DFT results

Formula	Space group	Method	Remark	Formation energy [eV per atom]
TiNb4Ru5	P4/mmm	PBEsol	-	-0.30
TiCo2PtSi4	Pm	PBE	-	-0.50
LiAgB2Ge2	P-3m1	r2SCAN	doubtful: it includes the strain energy of another functional's geometry	0.27
Cu2Ga2SSe3	P3m1	LDA	-	-0.21
ZrTiS4	P-4m2	r2SCAN	-	-1.33
Pb5CdS4Se2	Amm2	rev-vdW-DF2	-	-0.52
MoCuAl10	R-3	PET-OMat-S (machine-learned potential)	-	-0.08
WMoO6	P4cc	PBEsol	-	-2.08